Calculated properties

Ca₃NbO₆ (space group P2₁/c) was studied in r2SCAN meta-GGA, where its elastic constant C44 equals 60.9 GPa, its elastic constant C55 equals 47.5 GPa, its elastic constant C66 equals 56.2 GPa, its elastic constant C15 equals 5.2 GPa, its elastic constant C25 equals -12.2 GPa and its elastic constant C35 equals 10.3 GPa.